Simulation summary

Task: estimate the rev-vdW-DF2 result for N/Ti-terminated TiN(100) with adsorbed CCHCHC.
Answer: shortest bond from adsorbate C to surface N 1.40 Å, shortest bond from adsorbate C to surface Ti 2.15 Å, longest C-C bond length within the adsorbate 1.49 Å and C-H bond length within the adsorbate 1.10 Å